Task: estimate the DFT (r2SCAN) result for AuSbS2 in R3m.
Answer: theoretical density 6.385 g/cm³, average nearest-neighbour interatomic distance 2.522 angstrom, cell parameter a 4.488 angstrom, c 17.12 angstrom and average distance from the Au site to its 4 nearest neighbors 2.639 angstrom

Q: What does DFT (LDA) give for SiSSe in P3m1?
A: The average volume per atom is 19 A^3/atom.

Task: estimate the DFT (PBEsol) result for ZnB4Ge in Pmmm (at 9 GPa).
Answer: DOS within ~0.2 eV of EF 0.186 states/eV per atom

Q: What does DFT (r2SCAN) give for Si2GeO6 in C222 (-1% biaxial strain in the (001) plane) (remark: doubtful)?
A: The directional harmonic mean hole mass ⟨1/mh*⟩⁻¹ is 2.633 mₑ.